First-principles data

When a surface O atom (bonded to 3 Al, and to W of the adsorbate; 0.2 Å below the adsorbate-free surface's top heavy atom; one of 2 alike) beside the adsorbed product of the step WF5* → WF4* + F* (earlier: WF6 dissociates at its bond to F) on bare α-Al2O3(0001) (coverage 0.73 per nm²) is calculated with PBEsol ΔSCF on r2SCAN+rVV10 geometries (remark: its lab check passed, but had no case like this; the product may have lower forms), the O 1s BE (vs. E_vac of the adsorbate-free surface, one-point calibration to experiment) is 537.13 eV and the O 1s binding energy shift relative to the substrate peak is 1.66 eV. When the conversion of surface-bound HCOOH to surface-bound HCOO and one H adatom on Ru(0001) with acac preadsorbed at an areal density of 2.5 nm⁻² (1.59 nm² cell, acac: acetylacetonate) is calculated with harmonic transition-state theory on RPBE//rev-vdW-DF2, the base-10 logarithm of the per-site reverse rate constant in s⁻¹ at 300 °C and unit coverages is -0.7. When a Ga dangling bond with two As and one O back-bond near the Al2O3/cation-terminated In0.5Ga0.5As(001) interface (0.5 Å into the In0.5Ga0.5As from interface 1, the upper cation-terminated (001) face of In0.5Ga0.5As against Al2O3, total charge 0, reaction: Ga-H + H′2 → Ga-H′ + HH′) is calculated with r2SCAN + harmonic transition-state theory (remark: one path at one site in one model; only H's modes are counted; no tunnelling; not checked against measurements), the H/D KIE for the forward step at 125 °C is 1.7, the H/D KIE for the forward step at 400 °C is 1.6, the H/D KIE for the reverse step at 125 °C is 1.7 and the H/D KIE for the reverse step at 400 °C is 1.6. We ran HSE06 on r2SCAN geometries on an O atom (bonded to 2 In and 2 Zn; 3.79 Å from the defect) at an O vacancy holding one H (charge +1; as H on metal; the missing O was bonded to 3 In; nearest metals In at 2.0 Å, In at 2.0 Å, In at 2.2 Å, Zn at 3.3 Å and In at 3.6 Å) in amorphous indium zinc oxide with an atomic In:Zn ratio of 5:1 (remark: such values missed their lab check; a learned potential made the glass) and found that its C_Q(¹⁷O) is 3.74 MHz. We ran r2SCAN+rVV10 on the etch step (*Ge)Ge(OH)3 + H2O(g) → *GeH + Ge(OH)4(g) (H2O breaking the last Ge-Ge back bond; once the site has reacted with 2 H2O) on H-Ge(110) surface with each top Ge atom singly terminated (1.36 nm² surface cell) (remark: may include the relief of strain in an etched pit; other bonds change too) and found that its Δμ per cell along the outward normal (final minus initial surface, any gaseous product removed) is -0.06 e Å. We ran rev-vdW-DF2 on the band of the Si-H stretch of SiH bonded to Ge and two Si (one mode per cell) at the reacting site after the step SiH2* → SiH* + H* (bridging neighbouring atoms of two dimers in one row (Ge and Ge)) on otherwise unpassivated Si(001)-2×1 surface (cell area 2.4 nm²) (remark: not checked against measurements; the product may have lower forms) and found that its absolute IR intensity A per cell (E-field perpendicular to the surface) is 11 km/mol. When a Gd substitutional on Ga in ordered Ga0.25Al0.75P (P-43m) (ordered phase of the alloy) is calculated with DFT-HSE06, the sole stable charge state is 0.00 e. We ran LAK on r2SCAN geometries on In2O3:I (Ia-3, [I] = 9.5×10²⁰ cm⁻³, 2.08% of O sites) (without spin-orbit coupling, periodic arrangement of neutral dopant atoms, undoped bulk r2SCAN cell dimensions) (remark: the same calculation in HSE06 missed its lab check) and found that its ε_F − ε_v is 3.149 eV, its energy upshift ΔE of the fundamental absorption edge is 1.247 eV, its electron conductivity effective mass is 0.396 m_e and its bare free-carrier plasmon energy is 1.82 eV. We ran r2SCAN+rVV10 on the band of the O-H stretch of weakly hydrogen-bonded OH bonded to Ru and Si (one mode per cell) at the reacting site after the step O-Ru(EtCp)* + N2H4 → O-Ru(NHNH2)* + EtCpH (earlier: Ru(EtCp)(dmpd) binds at O-H and loses dmpd as Hdmpd; dmpd = 2,4-dimethylpentadienyl) on Q³ α-cristobalite SiO2(101) surface (4.9 SiOH nm⁻²) (cell area 1.6 nm²) (remark: the product may have lower forms) and found that its mean length of the bonds involved in the stretch is 0.974 Å, its Cartesian spring constant between the bonded atoms along the internuclear axis is 44.6 eV/Å² and its d_HB(H···O) is 2.21 Å. When CH3CH2CH2* dissociation to CH3CHCH2* + H* at the (100) surface of rhodium is calculated with harmonic transition-state theory on optB88-vdW//rev-vdW-DF2 (remark: the same calculation in rev-vdW-DF2 missed its lab check on barriers), the 200 °C forward rate constant, log10(k/s⁻¹) is 10.3, the 300 °C forward rate constant, log10(k/s⁻¹) is 10.7, the 400 °C forward rate constant, log10(k/s⁻¹) is 11.0 and the base-10 logarithm of the per-site reverse rate constant in s⁻¹ at 300 °C and unit coverages is 5.8. We ran TASK on r2SCAN geometries on zinc-blende SiC (3C, F-43m) containing 7.6×10²⁰ O atoms/cm³ in place of 1.56% of the Si atoms (periodically repeated neutral impurities of C_2v symmetry, r2SCAN lattice of the pure host, spin-orbit coupling not included) (remark: not checked against measurements) and found that its supercell magnetic moment per dopant atom is 2 μ_B, its magnetisation projected onto the O atom is 0.14 μ_B and its mag. moment on the atoms bonded to O is 0.85 μ_B. When an O atom (bonded to 1 In and 2 Ga; 3.34 Å from the defect) at an O vacancy holding one H (charge -1; as H on metal; the missing O was bonded to 2 In and 2 Ga; nearest metals In at 1.6 Å, In at 2.1 Å, Ga at 2.2 Å, Ga at 2.3 Å and Zn at 3.4 Å) in amorphous In-Ga-Zn oxide (In:Ga:Zn = 2:3:1) is calculated with LAK on r2SCAN geometries (remark: such values missed their lab check; a learned potential made the glass; metals trap two of the electrons, and in HSE06 such forms are almost never as stable as charge +1), the C_Q(¹⁷O) is 3.41 MHz. When a Si substitutional on As next to a Zn substitutional on Ga in As1 Ga1 (charge -1, spin 1/2, about C3v symmetry, nucleus: As with 1 Zn at 2.43 Å and 3 Ga at 2.43 to 2.44 Å, 4.02 Å from the atom with the most spin, mean of 3 alike) is calculated with DFT-HSE06 (remark: the isotropic part lacks core polarization; in a test radical the isotropic part was over 25% off the all-electron value), the Fermi contact hyperfine constant of ⁷⁵As is 25.3 MHz and the axial hyperfine interaction parameter b for ⁷⁵As (where A∥ = a + 2b) is 13.2 MHz. We ran DFT-HSE06 on substitutional Ge next to substitutional O in C (Fd-3m) (-1 charge state, S = 1/2, symmetry close to C1) and found that its spin population summed over all C atoms is 0.90 electrons, its spin population summed over all Ge atoms is 0.00 electrons and its spin population summed over all O atoms is 0.10 electrons. When the etch step (*N)SiF3 + H2O(g) → *NH + SiF3(OH)(g) (H2O breaking the last Si-N back bond; once the site has reacted with 2 HF) on β-Si3N4(0001) slab covered with 6.0 F/nm² and 6.0 NH/nm² (1.50 nm² surface cell) is calculated with transition-state theory on RPBE//r2SCAN+rVV10 (remark: r2SCAN+rVV10 missed its lab check on barriers), the log10 of the forward rate per vacant site (s⁻¹) from the gas at a reactant partial pressure of 1 Torr and 25 °C is -20.4, the log10 of the forward rate per vacant site (s⁻¹) from the gas at a reactant partial pressure of 1 Torr and 250 °C is -10.9 and the log10 of the forward rate per vacant site (s⁻¹) from the gas at a reactant partial pressure of 1 Torr and 600 °C is -5.7. We ran RPBE on BaTiO3 (P4mm) (tetragonal perovskite structure, in tension along [101], other stresses relaxed) (remark: the same calculation in r2SCAN missed its lab check; in r2SCAN the structure is unstable, or nearly so, even before it's strained; the structure may change to another form before the highest stress; the functionals may not fail in the same way; earlier instabilities weren't tested; the crystal gives way abruptly) and found that its tensile σ_ideal (first true-stress peak) is 2.57 GPa. When the reaction W-O + HF → W-F + H-O of one molecule with one W-O bond in vitreous WO3 (at one 1.71 Å bond picked for a low transition state, with the attacked W bonded to 5 O, and the leaving O to 1 W) is calculated with transition-state theory on r2SCAN+rVV10 (remark: not checked against measurements; a learned potential made the glass; its cells are open ones, with large voids; may be several orders of magnitude too high; the search is unsure in glasses with a metal; rough, as the saddle's unstable mode wasn't resolved; the attacked bond doesn't fully break; a higher saddle may lie on the way; no tunnelling or back reaction), the log₁₀ k (k in s⁻¹, from the reactant complex, 25 °C) is 10.9 and the log10 of the reaction rate per bond in s⁻¹ at 25 °C, in equilibrium with the gas at 1 bar is 10.9. We ran HSE06 ΔSCF on r2SCAN+rVV10 geometries on a surface In atom (bonded to 5 O, and to N of the adsorbate; 0.9 Å below the adsorbate-free surface's top heavy atom; one of 2 alike) beside intact adsorbed Hf(NEtMe)4 on clean (111) facet of bixbyite-structured In2O3 (adsorbed at a surface density of 0.56 × 10¹⁴ per cm²) (remark: its lab check passed, but had no case like this; its calibration, in a metal, may not carry over) and found that its In 3d5/2 BE (vs. E_vac of the adsorbate-free surface, one-point calibration to experiment) is 449.49 eV. We ran DFT-r2SCAN on a Sc substitutional on Hf next to a Li interstitial in monoclinic HfO2 (energetically preferred configuration in each charge state) (remark: not checked against measurements) and found that its relaxation volume ΔV_rel of the 0 charge state is 2.5 Å3, its biaxial strain coefficient of the formation energy, (001) plane, tensile strain positive, charge state q = 0 is -35 meV/% and its ∂E_form/∂ε for [100] uniaxial loading with free lateral relaxation, tensile strain positive, charge 0 is -39 meV/%. When HCl-mediated Ga–N bond scission in the GaN model cluster GaCl2(H2O)-NHGa(OH)2(H2O) in water (pathway with the new ligand coordinating to the metal first, 3 additional explicit waters, preformed etchant complex at 1 mol/L) is calculated with r2SCAN-D4/SMD//B3LYP-D4 (remark: this method missed its lab check; includes the metal's uptake of water; the metal may hold too few waters; forms with a further bridge, which can be much lower, were left out), the relative Gibbs energy of the pre-reactive complex (25 °C, separated reactants as zero) is -22.4 kJ mol⁻¹, the ΔG of TS1 for Ga-Cl bond formation at 25 °C with respect to the separate reactants is 4.0 kJ mol⁻¹, the ΔG(separated reactants → intermediate) at 25 °C, with the bond still intact and a new ligand other than water on the metal is -31.3 kJ mol⁻¹, the relative free energy of TS2 at 25 °C (Ga-N cleavage, separated reactants taken as zero) is 34.0 kJ mol⁻¹ and the Gibbs free energy of the product complex relative to the separated reactants at 25 °C is -51.9 kJ mol⁻¹. When gaseous ScHEt2 (name: diethylhydridoscandium) is calculated with binary-encounter-Bethe (BEB) theory on G0W0 levels//ωB97X-D3(BJ) (remark: not checked against measurements), the peak total electron-impact ionisation cross-section is 17.4 Å² and the incident electron energy at maximum ionization cross section is 68 eV. We ran HSE06 on r2SCAN geometries on an O atom (bonded to 1 In, 1 Ga and 2 Zn; 3.38 Å from the defect) at an O vacancy holding one H (charge -1; as H on metal; the missing O was bonded to 2 Ga and 1 Zn; nearest metals Ga at 1.6 Å, Zn at 1.7 Å, Ga at 1.9 Å, Ga at 2.9 Å and Zn at 3.4 Å) in non-crystalline In–Ga–Zn oxide with [In]:[Ga]:[Zn] = 1:3:2 (remark: such values missed their lab check; a learned potential made the glass; it may ionize in a larger cell; metals trap two of the electrons, and in HSE06 such forms are almost never as stable as charge +1; the sign means little, as η is near 1) and found that its C_Q(¹⁷O) is -2.99 MHz. When Er-substituted polar orthorhombic ZrO2 with Er on 6.25% of cation sites and 1.56% of the O sites vacant to compensate it (lattice-matched to the polar phase's (111) plane under 0% biaxial strain, own minimum-energy orientation, cation disorder from a single Zr30Er2O63 SQS) is calculated with DFT (LDA) (remark: not checked against measurements), the shortest lattice parameter of the pseudocubic cell is 5.031 Å, the second-longest pseudocubic lattice parameter is 5.064 Å and the longest pseudocubic lattice parameter is 5.215 Å. When a W substitutional on In in Ga1 In1 O4 Zn1 (P2/m) (Ga and Zn ordered in rows, charge +1, spin 1, on the In site with 6 O at a mean 2.19 Å, about C2h symmetry, nucleus: W with 6 O at 2.02 to 2.13 Å, part of the defect and with the most spin) is calculated with PBEsol on HSE06 geometries (remark: transition-metal guests' couplings missed their lab check; sensitive to the k-mesh; much of the isotropic part may be the PAW potential's error; the PAW potential made test molecules' isotropic parts too large; rough, as it's sensitive to the k-mesh; the orbital term is left out, and may be large; the isotropic part lacks core polarization), the A_iso(¹⁸³W) is -21.6 MHz.